crystal; theory; remark; closest Ti separation at the energetically most favourable adsorption site [Å]; height above the topmost atom of the clean surface at the most stable adsorption site [Å]; absolute Hirshfeld spin moment of the adatom at its most stable site [Bohr magnetons]
single hafnium atom on the (0001) face of titanium; DFT (PBEsol); the program warned about an electronic state; 2.47; 1.92; 0.06